With DFT (r2SCAN), we obtain for CaWSe4 [I41/a] a hole conductivity effective mass (directional harmonic mean) of 1.043 mₑ.
Calculations on RbTlCuAuI4 [C2] with DFT (PBEsol) yield a hole conductivity effective mass (directional harmonic mean) of 1.716 mₑ and a maximum phonon frequency at Γ (simulation cell) of 249.5 cm⁻¹.
Calculations on K2AgRhH6 [P-3m1] with DFT (r2SCAN) (remark: doubtful) yield a hole conductivity effective mass (directional harmonic mean) of 1.235 mₑ.
Calculations on Cs3TaSe2Po2 [Fmm2] with DFT (r2SCAN) yield a hole conductivity effective mass (directional harmonic mean) of 1.206 mₑ, a modulus of rigidity (Hill average) of 3.85 GPa, a Hill Young's modulus EH of 10.39 GPa, a Poisson's ratio from the Hill-averaged bulk and shear moduli of 0.348 and a polycrystalline longitudinal sound velocity of 1.805 km s⁻¹.